Simulation summary

With r²SCAN, we obtain for tetragonal Zr3Au4Sn4 in I-42m (temperature: 300) a largest principal value of the r2SCAN BTE lattice thermal conductivity tensor at 300 K of 6.54 W/(m·K), an isotopically pure average lattice thermal conductivity at 300 K (r2SCAN, BTE) of 6.47 W/(m·K), a fractional four-phonon contribution to the inverse lifetime of heat-carrying phonons at 300 K from Boltzmann transport theory at the r2SCAN level of 3.7 %, a MFP below which phonons contribute 50% of κ_lat at 300 K (r²SCAN, BTE) of 132.3 nm, a phononic thermal conductivity κph parallel to the crystallographic a axis at 300 K from the BTE at the r2SCAN level of 6.54 W/(m·K) and a κph(300 K) parallel to b from the Peierls–Boltzmann equation at the r²SCAN level of 6.54 W/(m·K).
Calculations on tetragonal cuprous sulfide (temperature: 300) with r²SCAN yield a largest principal value of the r2SCAN BTE lattice thermal conductivity tensor at 300 K of 1.19 W/(m·K), an isotopically pure average lattice thermal conductivity at 300 K (r2SCAN, BTE) of 1.09 W/(m·K), a fractional four-phonon contribution to the inverse lifetime of heat-carrying phonons at 300 K from Boltzmann transport theory at the r2SCAN level of 17.3 %, a MFP below which phonons contribute 50% of κ_lat at 300 K (r²SCAN, BTE) of 11.7 nm, a phononic thermal conductivity κph parallel to the crystallographic a axis at 300 K from the BTE at the r2SCAN level of 1.19 W/(m·K) and a κph(300 K) parallel to b from the Peierls–Boltzmann equation at the r²SCAN level of 1.19 W/(m·K). As measured, Cu2S (phase not stated) has a thermal conductivity of 0.00418 W/(cm K), or 0.418 W/(m K) (293.2 K).